DFT results

According to DFT (r2SCAN), TmCd3 [Cmcm] (remark: 4f levels left out) has a computed band gap of 0.00 eV.
According to hybrid DFT (HSE06), CaAl2O(BO3)2 [R-3c] has a computed band gap of 6.59 eV.
According to hybrid DFT (HSE06), Ag$_{2}$BaBi$_{2}$O$_{6}$ [No. 12] has a computed band gap of 0.00 eV.
At the hybrid DFT (HSE06) level, LiAg2CeCl8 [P2/m] shows a computed band gap of 0.26 eV.
According to hybrid DFT (HSE06), CsNaSb [No. 139] has a computed band gap of 0.48 eV.
At the r²SCAN+rVV10 level, Cl$_{5}$CuK$_{3}$ [No. 72] shows a computed band gap of 0.64 eV.
According to hybrid DFT (HSE06), Mn2SCl2 [P-3m1] has a computed band gap of 3.80 eV.
At the r²SCAN+rVV10 level, Br$_{8}$CaCs$_{3}$K$_{3}$ [No. 166] shows a computed band gap of 4.93 eV.
At the DFT (r2SCAN) level, CrFeIr [No. 187] shows a computed band gap of 0.00 eV.
According to hybrid DFT (HSE06), strontium nitride fluoride [No. 227] has a computed band gap of 2.45 eV.
At the DFT (r2SCAN) level, LaSc$_{4}$Se$_{6}$ [No. 63] shows a computed band gap of 0.00 eV.
According to DFT (r2SCAN), Ca$_{2}$Ga$_{3}$Rh [No. 166] has a computed band gap of 0.00 eV.
According to hybrid DFT (HSE06), CdGeNa$_{2}$Se$_{4}$ [No. 5] has a computed band gap of 2.43 eV.
At the r²SCAN+U level, RaEuFe2O5 [I4/mmm] shows a computed band gap of 0.00 eV.
According to hybrid DFT (HSE06), FeHfLi$_{4}$O$_{6}$ [No. 5] has a computed band gap of 1.56 eV.
At the hybrid DFT (HSE06) level, Ra2OsO4 [I4/mmm] shows a computed band gap of 0.00 eV.
According to hybrid DFT (HSE06), B$_{2}$BaLaO$_{6}$ [No. 148] has a computed band gap of 0.00 eV.
According to DFT (r2SCAN), Tl3Mg2CdF9 [P-3m1] has a computed band gap of 4.35 eV.
According to r²SCAN+rVV10, Ba$_{3}$NSe [No. 15] has a computed band gap of 0.00 eV.
At the GW (G0W0@r²SCAN) level, GaO [Imm2] shows a computed band gap of 3.54 eV.
According to hybrid DFT (HSE06), PmRb$_{3}$Se$_{6}$Tb$_{2}$ [No. 12] (remark: 4f levels left out) has a computed band gap of 2.67 eV.
At the hybrid DFT (HSE06) level, Ce$_{2}$Cl$_{2}$I$_{3}$ [No. 12] shows a computed band gap of 0.97 eV.
At the hybrid DFT (HSE06) level, ordered Mg$_{0.75}$Zn$_{0.25}$O [No. 8] shows a computed band gap of 4.32 eV.
According to hybrid DFT (HSE06), CsLiTcBr6 [P312] has a computed band gap of 2.89 eV.